Computed values

formula	symmetry	method	remark	Sr3N2–Sr3P2 mixing energy (C2/m endmembers as reference) [meV/atom]
Sr3PN	Cm	HSE06 hybrid DFT	doubtful: the cell and its end members may not have kept one structure	96.30